the BaTlSiH (11-20) surface (P3m1) (film thickness 9.0 Å) was studied in DFT-PBEsol, where its z_max − z_min of the slab's atomic positions equals 9.294 Å and its min. internuclear distance equals 1.844 Å.

Within DFT-PBE, the (100) surface of In3P2As (I-4m2) (4.3 Å film) (remark: doubtful) is found to have a z_max − z_min of the slab's atomic positions of 3.421 Å.

Within DFT-PBEsol, the (110) surface of Rb4HCl3 (P4/mmm) (6.5 Å film) is found to have a z_max − z_min of the slab's atomic positions of 3.267 Å and a min. internuclear distance of 2.825 Å.

the PdHfO3 (11-20) surface (R-3) (film thickness 11.0 Å) was studied in DFT-PBE, where its z_max − z_min of the slab's atomic positions equals 10.31 Å.

Within DFT-PBE, the δ-TiH2 (111) surface (film thickness 12.8 Å) is found to have a z_max − z_min of the slab's atomic positions of 11.99 Å and a min. internuclear distance of 1.895 Å.

Within DFT-PBEsol, the epsilon-HfH2 (100) surface (film thickness 6.9 Å) is found to have a z_max − z_min of the slab's atomic positions of 5.364 Å and a min. internuclear distance of 1.919 Å.

Within DFT-PBEsol, the Li3Ga2 (0001) surface (R-3m) (film thickness 13.8 Å) is found to have a z_max − z_min of the slab's atomic positions of 12.55 Å and a min. internuclear distance of 2.558 Å.

Within DFT-PBEsol, the K4PtNiH4 (110) surface (P4/mmm) (film thickness 5.7 Å) is found to have a z_max − z_min of the slab's atomic positions of 2.971 Å and a min. internuclear distance of 1.564 Å.

Within DFT-PBEsol, the NaH (001) surface (Fm-3m) (film thickness 16.8 Å) is found to have a z_max − z_min of the slab's atomic positions of 14.41 Å and a min. internuclear distance of 2.384 Å.

Within DFT-r2SCAN, the (110) surface of NaLiSiH6 (F-43m) (5.0 Å film) is found to have a z_max − z_min of the slab's atomic positions of 4.687 Å and a min. internuclear distance of 1.533 Å.

Within DFT-PBE, the VMoH (010) surface (Cm) (film thickness 4.7 Å) is found to have a z_max − z_min of the slab's atomic positions of 3.833 Å and a min. internuclear distance of 1.769 Å.

the Au3AgIn (11-20) surface (P3m1) (film thickness 4.6 Å) was studied in DFT-PBE, where its z_max − z_min of the slab's atomic positions equals 2.817 Å.

the Na4H3F (110) surface (P4/mmm) (film thickness 7.2 Å) was studied in DFT-PBE, where its z_max − z_min of the slab's atomic positions equals 4.883 Å and its min. internuclear distance equals 2.339 Å.

The (11-20) surface of TaNbCP (P-6m2) (6.1 Å film) was studied in DFT-PBE, where its z_max − z_min of the slab's atomic positions equals 5.028 Å.

Within DFT-PBEsol, the NaCl-type RbH (110) surface (film thickness 4.2 Å) is found to have a z_max − z_min of the slab's atomic positions of 1.883 Å and a min. internuclear distance of 2.700 Å.

the BaH2 (100) surface (Pnma) (film thickness 9.9 Å) was studied in DFT-r2SCAN, where its z_max − z_min of the slab's atomic positions equals 9.039 Å and its min. internuclear distance equals 2.541 Å.

Within DFT-PBEsol, the Li4RhH4 (001) surface (I4/m) (film thickness 6.1 Å) is found to have a z_max − z_min of the slab's atomic positions of 4.053 Å and a min. internuclear distance of 1.695 Å.

the AlH3 (11-20) surface (R-3c) (film thickness 4.5 Å) was studied in DFT-PBE, where its z_max − z_min of the slab's atomic positions equals 4.538 Å and its min. internuclear distance equals 1.589 Å.

Within DFT-PBE, the t-Te (0001) surface (film thickness 13.9 Å) is found to have a z_max − z_min of the slab's atomic positions of 11.18 Å.

the LiAsSe2 (110) surface (C2/m) (film thickness 10.8 Å) was studied in DFT-PBEsol, where its z_max − z_min of the slab's atomic positions equals 8.437 Å.

Within DFT-r2SCAN, the CdH2 (111) surface (Fm-3m) (film thickness 11.7 Å) (remark: doubtful: the cells may differ in a second way, such as a distortion that only some of them made, so their differences needn't come from the stated change) is found to have a z_max − z_min of the slab's atomic positions of 11.49 Å and a min. internuclear distance of 1.724 Å.

the trigonal SrGe2 (11-20) surface (film thickness 6.2 Å) was studied in DFT-r2SCAN (remark: doubtful: the cell may not be fully relaxed), where its z_max − z_min of the slab's atomic positions equals 4.525 Å.

the CsCl-type CsH (110) surface (Pm-3m) (film thickness 10.9 Å) was studied in DFT-PBE, where its z_max − z_min of the slab's atomic positions equals 8.124 Å and its min. internuclear distance equals 3.182 Å.

Within DFT-PBEsol, the (010) surface of cotunnite-type CaH2 (Pnma) (3.5 Å film) is found to have a z_max − z_min of the slab's atomic positions of 2.386 Å and a min. internuclear distance of 2.244 Å.

Within DFT-PBEsol, the polar orthorhombic ZrO2 (100) surface (film thickness 10.5 Å) is found to have a z_max − z_min of the slab's atomic positions of 9.764 Å.

Within DFT-PBE, the Li2PdH4 (101) surface (I4/mmm) (film thickness 7.4 Å) is found to have a z_max − z_min of the slab's atomic positions of 5.501 Å and a min. internuclear distance of 1.643 Å.

the monoclinic HfO2 (001) surface (film thickness 7.8 Å) was studied in DFT-PBEsol, where its z_max − z_min of the slab's atomic positions equals 7.175 Å.

Within DFT-PBE, the full-Heusler VCo2Sn (110) surface (film thickness 6.4 Å) (remark: doubtful) is found to have a z_max − z_min of the slab's atomic positions of 4.807 Å.

Within DFT-PBE, the (001) surface of Na (Pm-3n) (10.8 Å film) is found to have a z_max − z_min of the slab's atomic positions of 10.10 Å.

the face-centered cubic Cu (111) surface (film thickness 8.4 Å) was studied in DFT-PBE, where its z_max − z_min of the slab's atomic positions equals 6.235 Å and its min. internuclear distance equals 2.550 Å.

the HInO2 (100) surface (Pmn21) (film thickness 8.3 Å) was studied in DFT-r2SCAN, where its z_max − z_min of the slab's atomic positions equals 6.905 Å and its min. internuclear distance equals 1.016 Å.

The (11-20) surface of Sr2PH (P3m1) (6.6 Å film) was studied in DFT-PBEsol, where its z_max − z_min of the slab's atomic positions equals 4.408 Å and its min. internuclear distance equals 2.425 Å.